Calculated properties

According to r2SCAN, PbHg5S4Se2 (P3m1) (on the lattice of PbCd5S4Se2) has an avg. NN distance r_NN of 2.598 angstrom and a ⟨d⟩ from the Hg site to its 4 NNs of 2.581 angstrom.
According to r2SCAN, TiPtSi2 (Pmmm) ([010] axis strained by -3%, remaining dimensions unchanged) has an avg. NN distance r_NN of 2.551 angstrom, a d_min(Ti–first shell) of 2.551 angstrom and a longest Ti–X distance (X = first-shell neighbor) of 2.802 angstrom.